DFT results

* unsupported (101) nanosheet comprising 6 cationic layers of t-Hf0.5Zr0.5O2 (P42/nmc), hkl in the 3.6 × 3.6 × 5.2 Å setting, alternating-plane Hf/Zr ordering, unpassivated, 2 Sc-substituted Hf sites and 1 O vacancy per 45 Å² cell, dopants in the first cation layer from the surface: PBEsol on r2SCAN+rVV10 geometries (remark: the same calculation in r2SCAN+rVV10 missed its lab check; the doped film is only metastable; the doped film is only metastable with the dopants in the middle; includes a rearrangement of a face with the dopants in the middle) segregation energy from the film center, negative if favorable -0.476 eV per Sc